Computed values

According to HSE06-D3(BJ)//r2SCAN+rVV10, the etch step (*Si)SiF3 + *Si-F → *Si-*Si + SiF4(g) (SiF4 leaving, with a neighbour's F; once the site has reacted with 2 F2) on F-terminated Si(110) (one F per surface Si atom) (cell area 1.25 nm²) (remark: r2SCAN+rVV10 missed its lab check on barriers; a higher saddle may lie on the way; the saddle covers only a later part of the step) has an activation barrier of 1.12 eV.
At the r2SCAN+rVV10 level, the reaction phenol → OPh* + H* (by O-H scission, opening one of the surface's Si-O bonds) on SiOCH, modeled as methylated amorphous SiO2 with 2.8 Si-CH3 and 1.4 OH per nm² (surface cell area 1.45 nm²) (remark: this method missed its lab check on barriers; one patch of a glass that a learned potential made; the slab may have a lower form) shows an Ea from the adsorbed state of 1.17 eV and a transition-state level, with the zero of energy at the separated reactants of 0.34 eV.
At the r2SCAN on r2SCAN+rVV10 geometries level, the reaction Si-N + NH3 → Si-NH2 + H-N of one molecule with one Si-N bond in amorphous Si3N4 (at one 1.74 Å bond picked as typical, with the attacked Si bonded to 4 N, and the leaving N to 3 Si at angles of 118° and 124° to the bond) (remark: barely checked against measurements; a learned potential made the glass; other bonds change too; probably about 0.2 eV too low, to judge by coupled cluster on molecules; the highest of 2 saddles; includes the molecule's move from another atom, where it may react more easily; the attacked bond doesn't fully break; a higher saddle may lie on the way) shows an activation energy Ea from the lowest-energy pre-reaction state at the bond of 1.42 eV.
At the rev-vdW-DF2//r2SCAN+rVV10 level, the reaction MoF6 → MoF5* + F* on amorphous Al2O3 with 7.2 F per nm² (1.11 nm² cell) (remark: r2SCAN+rVV10 missed its lab check on barriers; a lower, reacted state exists; includes a rearrangement of the surface; one patch of a glass that a learned potential made; the slab has a lower form) shows an Ea from the adsorbed state of 0.04 eV.
According to HSE06-D3(BJ)//r2SCAN+rVV10, the reaction Cl* + H* → HCl(g) (recombinative desorption) at an adatom and the nearest rest atom (Ge-Cl and Ge-H) on otherwise clean Si(111)-2×2 with adatoms (1.54 nm² cell) (remark: r2SCAN+rVV10 missed its lab check on barriers; its electronic state is in doubt) has a reaction barrier of 1.84 eV and a reverse reaction barrier relative to the adsorbed product state of 0.22 eV.
According to optB88-vdW//r2SCAN+rVV10, the reaction N-H* + Ru(dmbd)(CO)3 → N-Ru(CO)3(dmbd·H)* (Ru(dmbd)(CO)3 = tricarbonyl(2,3-dimethylbutadiene)ruthenium) on AlN(0001) with 0.75 ML NH2 + 0.25 ML NH3 on the surface Al atoms (surface cell area 1.00 nm²) (remark: r2SCAN+rVV10 missed its lab check on barriers; the polar slab has an unscreened field) has an Ea from the adsorbed state of 2.57 eV and a transition-state level, with the zero of energy at the separated reactants of 1.77 eV.